Computed values

| compound | system | functional | D(E) averaged from about 0.2 eV below to about 0.2 eV above EF [states/eV per atom] |
|---|---|---|---|
| V5Mo2 | (100)-oriented slab, film thickness ~9 Å, {332}-oriented with respect to the parent cubic axes, Cr in place of the outermost V | DFT-PBEsol | 0.983 |